Calculated properties

With HSE06, we obtain for a V_O–2H complex near the a-HfO₂/a-SiO₂ interface in model 2 (d_int = 1.0 Å (in a-HfO₂, from interface #1)) (remark: one site in one model; this method missed its lab check) an E_t − E_v (+2/0), a-HfO₂ of 3.24 eV.